Calculated properties

TiB2 (10-11) [P6/mmm]/MgAl2C2 (0001) [P-3m1] stack; r2SCAN+rVV10 with HSE06 band edges (remark: this method failed a lab check: a barrier's change between two metals on one substrate); electron Schottky barrier 1.79 eV; hole Schottky barrier 0.74 eV
VN (100) [Fm-3m]/SiC (100) [F-43m] stack; r2SCAN+rVV10 with HSE06 band edges (remark: this method failed a lab check: a barrier's change between two metals on one substrate); electron Schottky barrier 0.63 eV; hole Schottky barrier 1.60 eV
TiAl(101) on Sr2TiO4(001) (K2NiF4 structure); r2SCAN+rVV10; metal–substrate distance 2.36 angstrom
InAlAs (In content 18.75%)/AlGaAs (Al content 81.25%) interface grown on GaP0.5Sb0.5(001); HSE06 with spin–orbit coupling; conduction band offset of Al0.8125Ga0.1875As with respect to In0.1875Al0.8125As -0.069 eV; valence band offset of In0.1875Al0.8125As with respect to Al0.8125Ga0.1875As -0.056 eV; theoretical bandgap of In0.1875Al0.8125As 1.930 eV; theoretical bandgap of Al0.8125Ga0.1875As 1.805 eV
Ge channel with an amorphous AlTaO4 dielectric; dielectric-dependent PBE0 (remark: a learned potential made the glass; this method failed its lab check); theoretical E_g of the dielectric 6.361 eV
Ti2AlC (0001) [P63/mmc]/YNiBi (110) [F-43m] stack; r2SCAN+rVV10 with HSE06 band edges (remark: this method failed a lab check: a barrier's change between two metals on one substrate); electron Schottky barrier 0.02 eV; hole Schottky barrier 0.20 eV
TiOs/4H-SiC (0001); r2SCAN; specific interfacial energy 2.36 J m-2
WP2 (010) [Cmc21]/BiTaO4 (110) [Pnna] stack; r2SCAN+rVV10 with HSE06 band edges (remark: this method failed a lab check: a barrier's change between two metals on one substrate); electron Schottky barrier 0.66 eV; hole Schottky barrier 3.55 eV
CdS0.75Te0.25/In0.9375Al0.0625As0.6875P0.3125 on GaSb(110); HSE06 with spin–orbit coupling; valence band offset of CdS0.75Te0.25 with respect to In0.9375Al0.0625As0.6875P0.3125 -0.599 eV; theoretical bandgap of CdS0.75Te0.25 1.353 eV; theoretical bandgap of In0.9375Al0.0625As0.6875P0.3125 0.488 eV
La3Se4/SiGe (001); r2SCAN; specific interfacial energy 0.69 J m-2
In (001) [I4/mmm]/HfO2 (11-1) [P21/c]; r2SCAN+rVV10 (remark: this method failed a lab check: work of separation); interfacial work of separation 0.60 J m-2
CuAl/c-BN (110); r2SCAN; specific interfacial energy 3.45 J m-2